Calculated properties

compound  case  method  remark  H binding energy, interstitial reference 4.9 Å into the GaN (positive = bound), n-type limit with EF at the GaN CBM [eV]
Si on Ga's site with added H near the interface of Si3N4 on the polar faces of GaN  5.9 Å into the GaN from interface 1, the Ga face, (0001), of GaN against Si3N4  HSE06  one site in one model; not checked against measurements  0.63